Calculated properties

| Compound | Case | Functional | Shortest Pt–O bond length (central atom to ligand) [Å] | Maximum centre-to-ligand Pt–O distance [Å] | Smallest O–Pt–O bond angle [deg] | Widest angle at platinum between two Pt–O bonds [deg] |
|---|---|---|---|---|---|---|
| gaseous Pt(OH)(hfac) | name: (hexafluoroacetylacetonato)(hydroxo)platinum | ωB97X-D3(BJ) | 1.903 | 2.030 | 91 | 165 |